First-principles data

Formula  Symmetry  Functional  Shifted height of the branch point above the valence-band top [eV]
In3ClF2  P4/nmm, tetragonal  derived from HSE06 and from an estimate of the branch point (r²SCAN+rVV10)  -0.3
CdSrAsF  P4/nmm, tetragonal  derived from HSE06 and from an estimate of the branch point (r²SCAN+rVV10)  0.02